GeSnSiN4 (space group Pm, no. 6)
functional: SevenNet-l3i5+D3(BJ) (machine-learned potential)
formation energy per atom: -0.36 eV per atom